With DD-PBE0 on HSE06 geometries, we obtain for oxygen substituting for nitrogen next to gallium substituting for aluminum in wurtzite AlN (charge 0, spin 1/2, about Cs symmetry, nucleus: Al with 4 N at 1.89 to 1.90 Å, 5.34 Å from the atom with the most spin, mean of 2 alike) (remark: this charge is never the stable one; the isotropic part lacks core polarization) a ²⁷Al Fermi contact coupling A_iso of 7.37 MHz and a ²⁷Al anisotropic hyperfine constant b (A∥ = a + 2b) of 0.40 MHz.
With r2SCAN on HSE06 geometries, we obtain for chromium substituting for aluminum in corundum (Al2O3) (charge +2, spin 1/2, about C1 symmetry, nucleus: Al with 6 O at 1.82 to 2.05 Å, 2.84 Å from the atom with the most spin) (remark: the isotropic part lacks core polarization) a ²⁷Al Fermi contact coupling A_iso of 16.8 MHz and a ²⁷Al anisotropic hyperfine constant b (A∥ = a + 2b) of 1.67 MHz.